Computed values

At the DLPNO-CCSD(T)/CBS//B3LYP-D4 plus ωB97M-V/SMD solvation level, aqueous-phase scission of the silicon–oxygen bond in Si(OH)2F-OSiH3 (a molecular model for SiO2) by HF (1 further explicit water, etchant at 1 mol/L, associative path) (remark: this method missed its lab check) shows a ΔG of the reactant complex vs. separated reactants (25 °C) of 23.1 kJ/mol, a free energy of TS1 with respect to the isolated reactants at 25 °C (Si–F formation with 2 H transfers) of 65.8 kJ/mol, a ΔG(INT1, adduct) at 25 °C relative to separated reactants of 20.4 kJ/mol, a Gibbs free energy change from the isolated reactants to the second transition state (involving 2 H transfers) at 25 °C of 65.2 kJ/mol, a ΔG(separated reactants → adduct Int2) at 25 °C of 38.1 kJ/mol and a product-complex free energy at 25 °C, referenced to the free reactants of 9.9 kJ/mol. At the HSE06 on r2SCAN geometries level, an O atom (bonded to 3 In; 2.65 Å from the defect) at an O vacancy holding one H (charge +1; as H on metal; the missing O was bonded to 3 In; nearest metals In at 1.9 Å, In at 2.0 Å, In at 2.1 Å, Zn at 3.5 Å and In at 3.5 Å) in a-InZnO (In:Zn = 5:1) (remark: such values missed their lab check; a learned potential made the glass) shows a ¹⁷O quadrupolar coupling constant C_Q of 6.44 MHz.